When unstrained NbN (cubic, Fm-3m) is measured, the resistivity is 58 μΩ cm. When unstrained NbN (fcc, Fm-3m) is measured, the resistivity is 78 μΩ cm. When unstrained NbN (phase not stated) is measured, the electron–phonon coupling constant is 0.95 (femtosecond pump-probe reflectivity). We ran r2SCAN on delta′-niobium mononitride (-1% (0001) biaxial strain) and found that its lowest zone-center optical phonon frequency (negative if imaginary) is 181.4 1/cm, its e-ph resistivity at room temperature (I ∥ ab) is 19.37 uOhm cm, its c-axis resistivity due to electron-phonon scattering at room temperature is 15.59 uOhm cm, its e-ph coupling constant is 0.172 and its electronic mean free path at room temperature is 16.53 nm.

We ran PBEsol on CsCl-type LiAg (space group Pm-3m) (+2% biaxial strain in the (110) plane) and found that its lowest zone-center optical phonon frequency (negative if imaginary) is 307.3 1/cm.

When hexagonal close-packed metallic lithium is calculated with PET-OMAD-S (machine-learned potential), the lowest zone-center optical phonon frequency (negative if imaginary) is 126.2 1/cm.

When Ti2NbCN2 (space group I4mm) is calculated with PBEsol, the lowest zone-center optical phonon frequency (negative if imaginary) is 187.0 1/cm.